First-principles data

At the GGA-PBE level, HfSn2O6 (space group P-3m1) shows an enthalpy of formation of -2.05 eV atom⁻¹.